DFT results

Formula & System & Functional & Remark & Bond distance R(O–H) [Å] & Bond distance R(O–Si) [Å] & Interatomic distance of the O-P bond (substrate to adsorbate) [Å] & H···O distance of the donated hydrogen bond [Å] \\
\hline
silanol-terminated SiO$_2$ (α-cristobalite, (101) face) with 4.9 single ≡Si–OH sites per nm² & surface O atom (bonded to H and Si, and to P of the adsorbate; donating an H bond to O; level with the adsorbate-free surface's top heavy atom) beside intact adsorbed PF5, coverage 0.61 per nm² & r²SCAN+rVV10 & at best metastable, as a reacted form is lower & 0.98 & 1.68 & 1.97 & 2.07 \\